Task: estimate the PET-OMAD-S (machine-learned potential) result for orthorhombic LiAgInTaTe$_4$ [P222].
Answer: formation energy -0.18 eV/atom

Q: What does hybrid DFT (HSE06) give for tetragonal MnIr$_8$ [I4/mmm]?
A: The magnetic moment is 0.07 μB/atom.

Task: estimate the hybrid DFT (HSE06) result for Ni2Ag2Sn3 [Amm2].
Answer: calculated band gap 0.00 eV

Q: What does HSE06@PBE give for trigonal Mg$_4$S$_2$SeTe [P3m1] (under biaxial strain of -2% in the (0001) plane)?
A: The calculated smallest direct gap is 2.056 eV.

Task: estimate the MACE-MPA-0 (machine-learned potential) result for orthorhombic Zr$_3$Ta$_5$N$_8$ [Amm2].
Answer: shear modulus (Hill average) 151.4 GPa, Young's modulus (Hill average) 390.9 GPa, Poisson's ratio (Hill average) 0.291, longitudinal speed of sound in a polycrystal 6.551 km/s, transverse speed of sound in a polycrystal 3.558 km/s and elastic Debye temperature 528.3 K

Q: What does DFT (PBEsol) give for CdSnGePAs [P1]?
A: The density of states within about 0.2 eV of the Fermi level is 0.099 states/eV per atom, the shear modulus (Hill average) is 25.48 GPa, the Young's modulus (Hill average) is 66.79 GPa, the Poisson's ratio (Hill average) is 0.311, the longitudinal speed of sound in a polycrystal is 4.007 km/s and the transverse speed of sound in a polycrystal is 2.100 km/s.

Q: What does PET-MAD-S 1.6 (machine-learned potential) give for tetragonal AlB$_4$N$_5$ [I$\bar{4}$]?
A: The formation energy is -1.24 eV/atom.

Q: What does rev-vdW-DF2 give for tetragonal AsH$_4$Br [P4/nmm] (in the unit cell of PH$_4$Br)?
A: The electron effective mass is 0.58 m_e.

Q: What does GFN1-xTB (tight binding) give for tetragonal Ag$_8$Al [I4/mmm]?
A: The lowest optical phonon at the zone centre (negative if imaginary) is 76.54 cm⁻¹.

Task: estimate the rMS-RPBEl result for VRh [P4/mmm] (at 3 GPa).
Answer: density of states within about 0.2 eV of the Fermi level 1.043 states/eV per atom and mean Fermi velocity 4.491 10⁵ m/s

Task: estimate the DFT (r2SCAN) result for orthorhombic Fe$_3$Zn [Immm].
Answer: density of states within about 0.2 eV of the Fermi level 0.545 states/eV per atom, mean Fermi velocity 4.409 10⁵ m/s, spin polarisation near the Fermi level -47.24 %, largest spin moment on one atom 2.743 μB and energy relative to the Fm-3m structure -17.55 meV/atom

Q: What does hybrid DFT (HSE06) give for tetragonal FrLiHgS$_2$ [I$\bar{4}$m2] (in the unit cell of FrLiHgSe$_2$)?
A: The calculated band gap is 1.85 eV.